DFT results

* first transition state in the aqueous cleavage of the Si-O bond of Si(OSiH3)2(OH)-OH (a cluster model of SiO2) by two HF, 3 further explicit waters, etchant at 1 mol/L, its parts already together, associative path; at this point: Si-F forms and H transfer: ωB97M-V/SMD//B3LYP-D4 Si-O Wiberg bond order (bond to the leaving group) 0.75, intrinsic atomic orbital charge on the central Si 1.90 e, intrinsic atomic orbital charge on the leaving O -0.90 e, Si-F Wiberg bond order (forming bond) 0.24
* SiO2(101) (α-cristobalite, OSiMe3: 2.4 nm⁻², OH: 2.4 nm⁻²), C atom (in a molecule with no bond to the surface; bonded to H and 2 N; C-N 1.32 to 1.35 Å) of intact adsorbed 1,2,4-triazole, areal coverage of 0.61 per square nanometer: r2SCAN+rVV10 (remark: one of several forms of this termination) bond length C-H 1.08 Å, height above the adsorbate-free surface's top heavy atom -0.2 Å
* the reaction H2* → 2 H* on Al-terminated Al3Ti(110) precovered with 21.4 H per nm², 1.4 nm² cell: rev-vdW-DF2 (remark: the barrier may be too high, as the path starts above the reactants' lowest state; the layer rearranges into a higher form than its reference, and a lower one may exist; DFT didn't follow the whole path) H-H distance in the transition state (breaking bond) 1.10 Å, magnitude of the transition state's imaginary frequency (rigid slab) 1197 cm-1, net Bader charge on the adsorbate in the transition state -0.87 e, zero-point correction to the forward barrier -0.01 eV
* GaN(0001), with three Cl for every four top Ga atoms, one impact of a neutral 35 eV Ar atom, incident along the normal, on a line that passes 1.42 Å from Cl 1.8 Å above the top and 0.16 Å from Ga 0.1 Å below the top, slab at 0 K: RPBE molecular dynamics (remark: not checked against measurements; one trajectory, not a mean) number of the slab's bonds left broken (between the atoms that remain, after relaxing) 6, number of new bonds in the slab (between the atoms that remain, after relaxing) 6